## Ca8BiSb5 [I-4], Al-for-Sb substitution (site 1 of 2), sublattice concentration 1/10
AM05 results
density of states within about 0.4 eV of the Fermi energy: 0.406 states/eV per atom

## CaCo6As4 [P-6m2], Pd-for-Co substitution (11-fold site), sublattice concentration 1/18
HSE12s results
density of states within about 0.4 eV of the Fermi energy: 0.323 states/eV per atom

## V3Cr3Mn2 [Pmmm]
r2SCAN+rVV10 results
density of states within about 0.4 eV of the Fermi energy: 0.545 states/eV per atom

## Ta5Mo3 [C2/m]
r2SCAN results
density of states within about 0.4 eV of the Fermi energy: 0.775 states/eV per atom